First-principles data

Within DD-PBE0 on HSE06 geometries, Tc on Sn's site in rutile SnO2 [P42/mnm] (charge 0, spin 3/2, about D2h symmetry, nucleus: Sn with 6 O at 2.06 to 2.07 Å, 3.19 Å from the atom with the most spin, mean of 2 alike) (remark: the isotropic part lacks core polarization) is found to have an a_iso(¹¹⁹Sn) of -180 MHz and an axial component b of the tin-119 hyperfine tensor (A∥ = A_iso + 2b) of -4.01 MHz.